First-principles data

Calculations on the reaction Sc* + 3 F* + SiI4(g) → Sc vacancy + ScF2I(g) + SiFI3(g) at a top Sc atom (originally bonded to 6 F) on hexacoordinate site on the (100) face of ScF₃ (1.62 nm² cell) with HSE06-D3(BJ)//r²SCAN+rVV10 (remark: r2SCAN+rVV10 missed its lab check on which materials etch; includes a rearrangement of the surface; the vacancy's form may be peculiar to r2SCAN+rVV10) yield an overall reaction energy per atom removed of 4.78 eV.

With rev-vdW-DF2, we obtain for H loss from SiH₄* to give SiH₃* and H* on the Si-terminated (101̄2) facet of NbSi₂ already carrying 5.2 I adatoms per nm² (1.53 nm² cell) (remark: the surface itself rearranges; the layer rearranges into a higher form than its reference, and a lower one may exist) a Si-H distance in the transition state (breaking bond) of 1.98 Å, a magnitude of the transition state's imaginary frequency (rigid slab) of 332 cm-1, a net Bader charge on the adsorbate in the transition state of -0.54 e and a zero-point correction to the forward barrier of -0.03 eV.

With r²SCAN ΔSCF, we obtain for a Zn atom (with a share of the trapped electrons; neighbours O at 1.87, 2.04 and 2.07 Å; nearest metal Zn at 2.41 Å; 1.91 Å from the defect) at an O vacancy with one H 2.9 Å away (charge -1; as H on metal; the missing O was bonded to 1 In and 3 Zn; the metals nearest to the vacant site are Zn at 1.5 Å, Zn at 1.6 Å, Zn at 1.9 Å, In at 2.7 Å and In at 2.9 Å) in amorphous In-Zn mixed oxide with a molar In-to-Zn ratio of 1:2 (remark: not checked against measurements; a learned potential made the glass; metals trap two of the electrons, and in HSE06 such forms are almost never as stable as charge +1; without the cell's charged background, about 0.2 eV higher per unit of positive charge) a core-level Zn 2p binding-energy shift (relative to its element's mean in the defect-free film) of 0.18 eV.

Calculations on the reaction Si-O + HCl → Si-Cl + H-O of one molecule with one Si-O bond in MgSiO₃ glass (at one 1.57 Å bond picked for a low transition state, with the attacked Si bonded to 4 O, and the leaving O to 1 Si and 1 Mg at an angle of 117° to the bond) with PBE0-D3(BJ) on r²SCAN+rVV10 geometries (remark: a learned potential made the glass; the molecule splits at another bond first; the attacked bond doesn't fully break) yield a calculated gap of the cell at Γ (in the product) of 6.34 eV.

Calculations on O-site N complexed with an O monovacancy in ZnO (charge +1, Cs symmetry, local vibrational mode: the 2nd highest of 3 found about its light atoms) with r2SCAN meta-GGA (remark: its lab check passed, but had no case like this; may lie within the host's longitudinal optical band) yield a harmonic wavenumber of 609 cm-1 and a harmonic wavenumber (¹⁵N in place of ¹⁴N at the defect's N) of 594 cm-1.

Calculations on an In atom (bonded to 5 O; 2.84 Å from the defect) at an O vacancy (charge +2; the missing O was bonded to 3 In; nearest metals In at 2.1 Å, In at 2.5 Å, In at 2.8 Å, Zn at 3.0 Å and Zn at 3.3 Å) in amorphous In-Zn mixed oxide with a molar In-to-Zn ratio of 2:1 with HSE06 on r²SCAN geometries (remark: such values missed their lab check, which had only other elements; a learned potential made the glass; includes a lasting rearrangement of the glass) yield a quadrupole coupling C_Q of ¹¹⁵In of 224 MHz.

With r2SCAN meta-GGA, we obtain for layered hexagonal (held flat) AlN with Hf on 2.08% of the cation sites and C on 2.08% of the anion sites (stress-free, one quasi-random Al47HfCN47 cell) (remark: not checked against measurements) an energy relative to the wurtzite phase of 218.3 meV per formula unit.

Calculations on the gas-phase oxidative addition Rh(C2H4)Cp + GeH4 → RhH(C2H4)(GeH3)Cp with ωB97X-D3(BJ) yield a Hirshfeld charge on the Rh in the first reactant of 0.31 e, a Ge-H distance (reacting bond in the second reactant) of 1.53 Å, a Ge-H Mayer bond order (reacting bond in the second reactant) of 0.96 and a Hirshfeld charge on the Ge in the second reactant of 0.24 e.

With harmonic transition-state theory on optB88-vdW//rev-vdW-DF2, we obtain for the splitting of surface-bound SiH₂Cl₂ into surface-bound SiHCl₂ and H on the Ni/Si-terminated (111) face of NiSi already carrying 1.7 CH₂CHCH₂ adsorbates per square nanometer (1.16 nm² cell) (remark: the same calculation in rev-vdW-DF2 missed its lab check on clean surfaces' barriers; the saddle is mainly another motion than the bond's breaking) a log10 of the forward rate constant in s⁻¹ (200 °C) of 9.2, a log10 of the forward rate constant in s⁻¹ (300 °C) of 9.6, a log10 of the forward rate constant in s⁻¹ (400 °C) of 9.9, a log10 of the backward rate constant in s⁻¹ (300 °C, per site at unit coverages) of -0.9 and a log10 of the reaction probability per collision from the gas (300 °C, if the layer doesn't block it) of -1.7.

With LAK with a full core hole on r²SCAN geometries, we obtain for an O atom (neighbours Ga at 1.84 Å (which has 4 O), Ga at 1.86 Å (5 O), Zn at 1.92 Å (5 O)) in a-In–Ga–Zn–O with cation ratio In:Ga:Zn = 2:3:1 (defect-free, quenched sample 2, 1 eV broadening, energy scale calibrated to ZnO's measured peak) (remark: such values missed their lab check; a learned potential made the glass) an onset of the O K-edge absorption (where the cross-section reaches 0.25 Mb) of 532.76 eV, a centroid of the O K-edge absorption (over 528 to 548 eV) of 538.82 eV, a peak energy of the O K-edge absorption (1st of 3 peaks) of 534.6 eV, a peak energy of the O K-edge absorption (2nd of 3 peaks) of 538.1 eV and a peak energy of the O K-edge absorption (3rd of 3 peaks) of 540.0 eV.

With HSE06 hybrid DFT, we obtain for Al-site Y complexed with a H interstitial defect in AlN (charge 0, spin 1/2, about Cs symmetry, nucleus: Al with 4 N at 1.88 to 1.89 Å, 3.9 Å from the atom with the most spin, mean of 2 alike) (remark: this charge is never the stable one; the isotropic part lacks core polarization) an isotropic ²⁷Al hyperfine coupling a of 29.3 MHz and an axial ²⁷Al hyperfine coupling b (A∥ = a + 2b) of 3.38 MHz.

With r²SCAN+rVV10//rev-vdW-DF2, we obtain for the reaction cyclo[CCHCHCHCHCH]* → cyclo[CCCHCHCHCH]* + H* on Si-terminated Mo5Si3(110) (remark: not checked against measurements) a reaction energy (each species adsorbed separately) of -0.67 eV.

With RPBE//r²SCAN+rVV10, we obtain for the ligand transfer F* + In(CH3)3 → CH3* + InF(CH3)2, which hands CH3 to a top Hf atom (originally bonded to 6 F) on glassy HfF₄ (1.39 nm² cell) (remark: r2SCAN+rVV10 missed its lab check on barriers; no saddle was found; one site of one small amorphous model; the barrier from the intact adsorbed state is unknown) an overall barrier (largest rise from any state to a later one, desorption included) of 1.11 eV.

With LAK on r²SCAN geometries, we obtain for an O atom (bonded to 2 In and 1 Zn; 3.90 Å from the defect) at an O vacancy (charge 0; the missing O was bonded to 1 In, 1 Ga and 1 Zn; nearest metals Ga at 1.4 Å, Zn at 1.6 Å, In at 2.1 Å, Zn at 3.3 Å and Zn at 3.4 Å) in a-In–Ga–Zn–O with cation ratio In:Ga:Zn = 5:1:3 (remark: such values missed their lab check; a learned potential made the glass) a quadrupole coupling C_Q of ¹⁷O of 3.78 MHz.

With r2SCAN meta-GGA, we obtain for cleavage on the (101) plane of Al₃Ti (space group #139) (D022 structure, cut between atomic planes 0.87 Å apart, with Al outermost on both sides) a density of broken bonds of 55.8 per nm² and a longitudinal elastic stiffness along the plane's normal of 225 GPa.

Calculations on an uncharged 180° domain wall in an SnS-type monolayer of SnGeSe₂ (Ge and Se above, Sn and Se below) (started on a row with an upper metal, two walls per 10 cells) with r²SCAN+rVV10 (remark: not checked against measurements; the wall may be at a saddle, and functionals differ widely) yield a wall energy (negative if stripes are preferred) of 117.20 meV/Å, a wall width (from the steepest gradient between rows) of 6.4 Å and a peak polar displacement between the walls as a share of the uniform layer's of 1.1.